First-principles data

a shorted capacitor of polar (Pca21) HfO2 (001) between Si-ended CoSi2(001) electrodes (8 cation planes thick, fluorite-type CoSi2 strained to fit the film, abrupt single-domain model, polarization counted from cubic fluorite) was studied in r2SCAN+rVV10 (remark: not checked against measurements; the electrode is strained by up to 5.6%), where its out-of-plane polarization in the film's middle as a share of the bulk's equals 100 %. Within HSE06-D3(BJ)//r2SCAN+rVV10 with a ωB97M-V cluster correction, the etch step (*Si)SiF3 + HF(g) + H2O(g) → *SiH + H2O(g) + SiF4(g) (HF breaking the last Si-Si back bond, with H2O as the proton's relay; once the site has reacted with 2 HF) on H-terminated Si<sub>0.5</sub>Ge<sub>0.5</sub>(100)-(2×1) with one H per dimer atom (Si center with initial d(Si–F) = 1.58, 1.59, 1.59 Å and d(Si–Si) = 2.33 Å, breaking the 2.33 Å bond, cell area 1.22 nm²) (remark: r2SCAN+rVV10 missed its lab check on barriers; a higher saddle may lie on the way; one random arrangement of the alloy; the saddle covers only a later part of the step) is found to have an activation barrier (from the adsorbed state) of 1.60 eV and a transition-state energy (relative to the separated reactants) of 0.92 eV. the dissociation of adsorbed CHCCH into adsorbed CHCC and H on Mo(321) was studied in optB88-vdW//rev-vdW-DF2 (remark: not checked against measurements), where its reaction energy (each species adsorbed separately) equals -0.53 eV. The mean line of the regular O atoms inside the amorphous Al2O3 in a stack of amorphous Al2O3 on amorphous InGa3Zn2O8 was studied in PBEsol ΔSCF on HSE06 geometries (remark: one small model of the interface; includes this model's interface dipole), where its core-level O 1s binding-energy shift (relative to the mean line inside the amorphous InGa3Zn2O8) equals 0.19 eV. hexagonal HfCuGa (P6<sub>3</sub>/mmc) (r2SCAN-optimized geometry) was studied in PBEsol + Boltzmann transport with a constant mean free path (remark: not checked against measurements; the lattice has imaginary phonons at 295 K in one or more functionals), where its transverse orbital magnetoresistance Δρ/ρ (averaged over three axes, with field times mean free path at 100 T nm) equals 1.8 %, its transverse orbital magnetoresistance Δρ/ρ (averaged over three axes, with field times mean free path at 1000 T nm) equals 36 %, its longitudinal orbital magnetoresistance Δρ/ρ (averaged over three axes, with field times mean free path at 100 T nm) equals 1.1 % and its longitudinal orbital magnetoresistance Δρ/ρ (averaged over three axes, with field times mean free path at 1000 T nm) equals 17 %. Within r2SCAN, a chlorine-on-sulfur substitution (Cl<sub>S</sub>) in 2H-MoS<sub>2</sub> (P6<sub>3</sub>/mmc) (2H polytype, at the measured lattice, charge +1, atom: Mo with 5 S at 2.39 to 2.40 Å and 1 Cl at 2.47 Å, 2.5 Å from the defect) is found to have a Bader charge of Mo (ground state) of 1.24 e and a change in the Bader charge of Mo (from the perfect crystal) of 0.00 e. Within scalar-relativistic PBE0, an isolated system of one neutral gallium atom and one neutral technetium atom (lowest state found, E(AB) − E(A) − E(B)) (remark: not checked against measurements) is found to have an interaction energy (0.7 Å apart) of 603.4 eV, an interaction energy (0.8 Å apart) of 358.7 eV, an interaction energy (0.9 Å apart) of 223.0 eV, an interaction energy (1 Å apart) of 141.4 eV, an interaction energy (1.1 Å apart) of 90.30 eV and an interaction energy (1.2 Å apart) of 58.02 eV. An O atom (bonded to 3 In and 1 Zn; 2.89 Å from the defect) at an O vacancy holding two H (charge 0; as two H on metals; the missing O was bonded to 4 In; nearest metals In at 2.1 Å, In at 2.1 Å, In at 2.3 Å, In at 2.5 Å and In at 3.5 Å) in amorphous In-Zn mixed oxide with a molar In-to-Zn ratio of 1:1 was studied in r2SCAN (remark: not checked against measurements; a learned potential made the glass; includes a lasting rearrangement of the glass; with the core hole its sign may differ), where its initial-state O 1s binding-energy shift (relative to its element's mean in the defect-free film) equals 0.34 eV and its initial-state O 1s binding-energy shift (relative to the same atom without the defect) equals -0.01 eV.